Al2O3 glass, reaction Al-O + H2O → Al-OH + H-O of one molecule with one Al-O bond, one 1.83 Å bond screened for low saddle-point and product energies, nearest neighbours 5 O for the attacked Al and 3 Al for the leaving O, whose remaining bonds lie 118° and 148° from this one / r²SCAN+rVV10 (remark: barely checked against measurements; a learned potential made the glass; other bonds change too; probably about 0.2 eV too low, to judge by coupled cluster on molecules; the search is unsure in glasses with a metal) / activation energy Ea from the lowest-energy pre-reaction state at the bond 0.11 eV
Zr adatom on L12 Zr3Al(100) (Al/Zr-terminated), surface atoms displaced to the lowest-energy structure found in the as-cut cell / RPBE + transition-state theory with r²SCAN vibrations (remark: the same calculation in r2SCAN missed its lab check on pure metals' adatoms; its lowest form is Zr on Al's site plus Al adatom) / log10[D_defect (cm²/s)] at T = 300 °C -12.0 / log10 of the surface diffusion coefficient for mass transport times layer thickness, δD_s in cm³/s, at 100 °C for the stoichiometric crystal -40.2 / log10 of the surface diffusion coefficient for mass transport times layer thickness, δD_s in cm³/s, at 300 °C for the stoichiometric crystal -29.3 / log10 of the surface diffusion coefficient for mass transport times layer thickness, δD_s in cm³/s, at 400 °C for the stoichiometric crystal -26.3
Al(CH3)2Br/Mo(111) / rev-vdW-DF2 (remark: this method missed its lab check) / adsorption energy E_ads (negative = bound) -3.37 eV / formation energy ΔEf with respect to solid aluminum and gaseous HBr, CH4 and H2 -3.21 eV
β-Si3N4(0001) with 6.0 NH2 per nm² and 6.0 NH per nm², after exchanging 6.0 NH2 per nm² for Br, 1.50 nm² surface cell / HSE06//r²SCAN+rVV10 / valence-band maximum (VBM) of the upper half-slab on the absolute vacuum scale -7.03 eV / lowest empty level of the top half of the slab, measured from vacuum -1.26 eV
cubic C (space group Fd-3m), interstitial W atom, defect conc. 1E20/cm³, charge 0 / HSE06 (partly with r²SCAN force constants) + T-matrix and Boltzmann transport (remark: the same calculation in r2SCAN missed its lab check; from a small supercell, whose images affect the defect strongly) / avg. phonon-defect scattering rate (ΔIFC only, f = 4 THz) 0.42 ns⁻¹ / avg. phonon-defect scattering rate (ΔIFC only, f = 6 THz) 2.1 ns⁻¹ / avg. phonon-defect scattering rate (ΔIFC only, f = 8 THz) 7.1 ns⁻¹ / avg. phonon-defect scattering rate (ΔIFC only, f = 12 THz) 48 ns⁻¹ / avg. phonon-defect scattering rate (ΔIFC only, f = 16 THz) 210 ns⁻¹ / avg. phonon-defect scattering rate (ΔIFC only, f = 24 THz) 160 ns⁻¹
isolated Cs atom on a suspended pristine 1T-HfSe2 monolayer / RPBE on r²SCAN+rVV10 geometries (remark: not checked against measurements; may not be converged) / energy barrier for passing through the monolayer from the landing site 7.08 eV
an isolated pair of neutral Br and Rb atoms, lowest electronic state found, spin-unrestricted / scalar-relativistic CCSD(T) (remark: unlike r2SCAN's) / difference between the numbers of majority- and minority-spin electrons at 1.2 Å 0.00
Fe-substituted wurtzite AlN (4.17% cation-site substitution), zero stress, one Al46Fe2N48 special quasirandom structure (SQS) / r²SCAN+rVV10 / average QTAIM atomic charge of Al 2.50 e / average QTAIM atomic charge of Fe 1.53 e / average QTAIM atomic charge of N -2.46 e
defective WZ Ga0.75Sc0.25N ([V_cation] = 4.17% of cation sites, [V_N] = 4.17% of N sites, mutually compensating), unstressed, one Ga34Sc12N46 SQS, uniform polarity inversion across the flat-layer hexagonal state / LDA (remark: not checked against measurements; includes an atom's hop to another site) / polarization switching barrier 259.9 meV per formula unit / energy of the polarization-reversed state with respect to the starting state, for a fixed dopant arrangement 5.8 meV per formula unit
MeSH adsorbed on Si(100)-(2×1), with one H on each dimer atom, undissociated, 0.85 molecules/nm² / r²SCAN+rVV10 / adsorption-induced deformation energy of the surface 0.01 eV / molecular deformation energy on adsorption 0.00 eV / adsorbate-slab interaction energy, excluding deformation energies -0.27 eV / E_ads,nl (nonlocal dispersion part of the adsorption energy) -0.17 eV / ΔE_ZPE on adsorption 0.03 eV / ω_max of the adsorbate (harmonic) 3140 cm^-1
a free-standing (001) film of 8 cation layers cut from polar orthorhombic (Pca21) ZrO2, polar axis c, with 1 × (OH⁻ added on the positive face and H⁺ added on the negative face) per 27 Å² cell / r²SCAN+rVV10 (remark: not checked against measurements; sensitive to the arrangement of H; the k-mesh can miss a band edge) / electron affinity E_vac − EC (bulk EC, surface with positive bound polarization charge) 2.45 eV / electron affinity E_vac − EC (bulk EC, surface with negative bound polarization charge) 2.32 eV
amorphous InGaZnO4 slab with an areal density of 6.9 OH per nm², etch step HF(g) → F (on 1 Ga) + H (on 1 O) (HF splitting its H-F bond, starting over Ga and O), 1.16 nm² surface cell / RPBE//r²SCAN+rVV10 (remark: not checked against measurements; one patch of a glass that a learned potential made; other bonds change too; the surface is metastable, as it has a lower form) / overall reaction energy of the same dissociative step from non-interacting reactants to the most stable final state found (which may not be bonded as written) -1.13 eV